Calculated properties

ZrRu₆Si₆ [#191] | TPSS (remark: doubtful: it includes the strain energy of another functional's geometry) | energy of formation: -0.45 eV per atom
calcium-ferrite-type CaCo₂O₄ | DFT (PBEsol) | energy of formation: -1.73 eV per atom
wurtzite SiGe [#186] | PET-MAD-S 1.6 (machine-learned potential) | energy of formation: 0.03 eV per atom
Cd₅Se₂Te₃ [#8] | PET-OMAD-S (machine-learned potential) | energy of formation: -0.44 eV per atom